According to r2SCAN+rVV10, one cobalt atom adsorbed on a graphene sheet (remark: functionals disagree on its spin) has a closest C separation at the diffusion saddle point (lowest-barrier hop) of 2.10 Å, an adatom z coordinate at the saddle point of the easiest hop, with the clean surface's topmost atom at z = 0 of 2.01 Å, a QTAIM (Bader) charge at the saddle point of the lowest-barrier hop of 0.24 e and an abs(μ_spin) on the adatom (Hirshfeld, easiest-hop saddle) of 2.87 μ_B.